Simulation summary

At the DFT (PBEsol) level, the (100) surface of MnRh5Cu2 (space group I4/mmm) (9.4 Å film) shows an average nearest-neighbour interatomic distance of 2.571 Å, a slab thickness between the outermost nuclei of 7.501 Å and a separation of the closest pair of atoms of 2.540 Å. According to DFT (r2SCAN), a (001)-oriented surface of Ba2PdO3 (space group Immm) (slab thickness = 19.8 Å) has an average nearest-neighbour interatomic distance of 2.260 Å, a slab thickness between the outermost nuclei of 17.41 Å and a separation of the closest pair of atoms of 2.045 Å. According to DFT (r2SCAN), a (010)-oriented surface of Fe2Nb2O7 (space group C2/m) (slab thickness = 12.1 Å) has an average nearest-neighbour interatomic distance of 1.887 Å, a slab thickness between the outermost nuclei of 11.04 Å and a separation of the closest pair of atoms of 1.805 Å. According to DFT (r2SCAN), a (10-10)-oriented surface of Ga5AlN3As3 (space group P31m) (slab thickness = 5.3 Å) has an average nearest-neighbour interatomic distance of 2.026 Å, a slab thickness between the outermost nuclei of 4.520 Å and a separation of the closest pair of atoms of 1.863 Å. According to DFT (r2SCAN), a (100)-oriented surface of LaAuGaAl2 (space group Imm2) (slab thickness = 6.5 Å) has an average nearest-neighbour interatomic distance of 2.711 Å, a slab thickness between the outermost nuclei of 4.691 Å and a separation of the closest pair of atoms of 2.464 Å. At the DFT (PBEsol) level, a (100)-oriented surface of SrVCoP2 (space group I-4m2) (slab thickness = 3.8 Å) shows an average nearest-neighbour interatomic distance of 2.370 Å, a slab thickness between the outermost nuclei of 4.330 Å and a separation of the closest pair of atoms of 2.170 Å. At the DFT (r2SCAN) level, the (100) surface of BaMgCuAs2 (space group I-4m2) (8.4 Å film) shows an average nearest-neighbour interatomic distance of 2.635 Å, a slab thickness between the outermost nuclei of 6.956 Å and a separation of the closest pair of atoms of 2.392 Å. At the DFT (r2SCAN) level, a (001)-oriented surface of RbAuCdS2 (space group Pcca) (slab thickness = 13.9 Å) shows an average nearest-neighbour interatomic distance of 2.535 Å, a slab thickness between the outermost nuclei of 14.34 Å and a separation of the closest pair of atoms of 2.309 Å. At the DFT (PBEsol) level, a (110)-oriented surface of CePt (space group Cmcm) (slab thickness = 3.6 Å) shows an average nearest-neighbour interatomic distance of 2.709 Å, a slab thickness between the outermost nuclei of 2.166 Å and a separation of the closest pair of atoms of 2.709 Å. According to DFT (r2SCAN), the (001) surface of VF3 (space group Pnma) (7.8 Å film) has an average nearest-neighbour interatomic distance of 1.850 Å, a slab thickness between the outermost nuclei of 8.100 Å and a separation of the closest pair of atoms of 1.736 Å. According to DFT (r2SCAN), the (11-20) surface of TaWMo2P4 (space group P3m1) (4.8 Å film) has an average nearest-neighbour interatomic distance of 2.415 Å, a slab thickness between the outermost nuclei of 3.737 Å and a separation of the closest pair of atoms of 2.330 Å. At the DFT (r2SCAN) level, the (010) surface of MgSn5Te6 (space group C2/m) (19.8 Å film) shows an average nearest-neighbour interatomic distance of 3.028 Å, a slab thickness between the outermost nuclei of 17.69 Å and a separation of the closest pair of atoms of 2.899 Å. According to hybrid DFT (HSE06), a (010)-oriented surface of K2AgAuS2 (space group C2/m) (slab thickness = 9.5 Å) has an average nearest-neighbour interatomic distance of 2.632 Å, a slab thickness between the outermost nuclei of 6.703 Å and a separation of the closest pair of atoms of 2.321 Å. According to DFT (r2SCAN), a (100)-oriented surface of cesium copper tribromide (space group I4/mmm) (slab thickness = 3.7 Å) has an average nearest-neighbour interatomic distance of 2.563 Å, a slab thickness between the outermost nuclei of 3.329 Å and a separation of the closest pair of atoms of 2.209 Å. According to DFT (r2SCAN), a (100)-oriented surface of Nb3Ge2 (space group P4/mbm) (slab thickness = 13.6 Å) has an average nearest-neighbour interatomic distance of 2.615 Å, a slab thickness between the outermost nuclei of 12.35 Å and a separation of the closest pair of atoms of 2.567 Å. At the DFT (r2SCAN) level, a (110)-oriented surface of Heusler MgNi2In (slab thickness = 4.3 Å) shows an average nearest-neighbour interatomic distance of 2.538 Å, a slab thickness between the outermost nuclei of 2.838 Å and a separation of the closest pair of atoms of 2.515 Å. According to DFT (PBEsol), a (10-10)-oriented surface of Ti6CoS2 (space group P-62m) (slab thickness = 17.3 Å) has an average nearest-neighbour interatomic distance of 2.441 Å, a slab thickness between the outermost nuclei of 15.83 Å and a separation of the closest pair of atoms of 2.278 Å. According to DFT (r2SCAN), a (001)-oriented surface of Y2Pt (space group Pnma) (slab thickness = 4.4 Å) has an average nearest-neighbour interatomic distance of 2.700 Å, a slab thickness between the outermost nuclei of 2.456 Å and a separation of the closest pair of atoms of 2.700 Å. At the HSE06+D3 level, a sheet of HgB2C8N8 (space group P-3m1) (2L) shows an average nearest-neighbour interatomic distance of 1.257 Å, a thickness t measured between outermost atomic centres of 16.20 Å and an average interlayer distance d of 6.125 Å. At the DFT (r2SCAN) level, a (100)-oriented surface of BaHgAsF (space group P4/nmm) (slab thickness = 4.4 Å) shows an average nearest-neighbour interatomic distance of 2.592 Å, a slab thickness between the outermost nuclei of 2.882 Å and a separation of the closest pair of atoms of 2.546 Å. At the DFT (r2SCAN) level, a (100)-oriented surface of ScNiP (space group Pnma) (slab thickness = 12.5 Å) shows an average nearest-neighbour interatomic distance of 2.379 Å, a slab thickness between the outermost nuclei of 12.10 Å and a separation of the closest pair of atoms of 2.184 Å. According to DFT (r2SCAN), a (100)-oriented surface of BaMgZnGa2 (space group I-4m2) (slab thickness = 9.1 Å) has an average nearest-neighbour interatomic distance of 2.774 Å, a slab thickness between the outermost nuclei of 7.021 Å and a separation of the closest pair of atoms of 2.538 Å. According to DFT (r2SCAN), a (100)-oriented surface of Co5Pt2 (space group C2/m) (slab thickness = 8.0 Å) has an average nearest-neighbour interatomic distance of 2.465 Å, a slab thickness between the outermost nuclei of 7.082 Å and a separation of the closest pair of atoms of 2.428 Å. According to DFT (r2SCAN), a (100)-oriented surface of In2PAs (space group Pca21) (slab thickness = 10.9 Å) has an average nearest-neighbour interatomic distance of 2.541 Å, a slab thickness between the outermost nuclei of 9.614 Å and a separation of the closest pair of atoms of 2.466 Å. According to DFT (PBEsol), a (100)-oriented surface of Al5PSb4 (space group I-4) (slab thickness = 14.2 Å) has an average nearest-neighbour interatomic distance of 2.531 Å, a slab thickness between the outermost nuclei of 13.53 Å and a separation of the closest pair of atoms of 2.379 Å. At the r2SCAN+rVV10 level, a sheet of TaMoS3Te (space group P2/m) (1-layer slab) shows an average nearest-neighbour interatomic distance of 2.471 Å, a thickness t measured between outermost atomic centres of 3.596 Å, a lattice parameter a of 3.233 Å and a b-axis length of 5.817 Å. According to DFT (r2SCAN), a (001)-oriented surface of Nb3Al2C (space group P4132) (slab thickness = 5.3 Å) has an average nearest-neighbour interatomic distance of 2.273 Å, a slab thickness between the outermost nuclei of 4.503 Å and a separation of the closest pair of atoms of 1.988 Å. At the DFT (PBEsol) level, a (11-20)-oriented surface of Mn2ZnC (space group R-3m) (slab thickness = 4.2 Å) shows an average nearest-neighbour interatomic distance of 2.043 Å, a slab thickness between the outermost nuclei of 2.884 Å and a separation of the closest pair of atoms of 1.843 Å. According to DFT (PBEsol), a (100)-oriented surface of MnNbO4 (space group I-4m2) (slab thickness = 3.9 Å) has an average nearest-neighbour interatomic distance of 1.853 Å, a slab thickness between the outermost nuclei of 3.043 Å and a separation of the closest pair of atoms of 1.770 Å. At the DFT (PBEsol) level, a (100)-oriented surface of RuCoSi2 (space group P21) (slab thickness = 9.1 Å) shows an average nearest-neighbour interatomic distance of 2.301 Å, a slab thickness between the outermost nuclei of 7.937 Å and a separation of the closest pair of atoms of 2.282 Å. According to DFT (r2SCAN), the (001) surface of CoCu3Sn6 (space group P21/c) (18.2 Å film) has an average nearest-neighbour interatomic distance of 2.571 Å, a slab thickness between the outermost nuclei of 17.41 Å and a separation of the closest pair of atoms of 2.411 Å. At the hybrid DFT (HSE06) level, a (11-20)-oriented surface of SrNi2F6 (space group P-31m) (slab thickness = 7.8 Å) shows an average nearest-neighbour interatomic distance of 2.012 Å, a slab thickness between the outermost nuclei of 6.928 Å and a separation of the closest pair of atoms of 1.910 Å.